DFT results

Within r2SCAN meta-GGA, tetragonal Ga1 Se4 Y5 in No. 87 is found to have a free-carrier plasma frequency of 3.8 eV, an RMS Fermi speed of 0.66 ×10⁶ m/s, an ω_log of 16 meV, a root-mean-square phonon energy ħω_2 weighted by electron–phonon coupling of 18 meV, a product λ⟨ω²⟩ of electron-phonon coupling strength and mean-square phonon energy of 91 meV² and an energy below which phonons contribute 50% of the EPC constant λ of 17 meV.
Within r2SCAN meta-GGA, tetragonal Co1 P1 Ta4 in No. 124 is found to have an RMS Fermi speed of 0.24 ×10⁶ m/s, an ω_log of 16 meV, a root-mean-square phonon energy ħω_2 weighted by electron–phonon coupling of 20 meV, a product λ⟨ω²⟩ of electron-phonon coupling strength and mean-square phonon energy of 150 meV², an energy below which phonons contribute 50% of the EPC constant λ of 15 meV and a phonon cutoff energy of 45 meV.
L12 TiPt3 in No. 221 was studied in r2SCAN meta-GGA, where its free-carrier plasma frequency equals 2.6 eV, its RMS Fermi speed equals 0.38 ×10⁶ m/s, its N(E_F) for both spins equals 0.26 per eV per atom, its electron–phonon coupling constant λ equals 0.10, its transport electron-phonon coupling constant equals 0.09 and its energy below which phonons contribute 50% of the transport coupling constant λ_tr equals 14 meV.
cubic Ga1 Li1 O8 Rh4 in No. 216 was studied in r2SCAN meta-GGA (remark: signs depend on the cell's orientation), where its r41 Pockels coefficient equals -0.79 pm/V.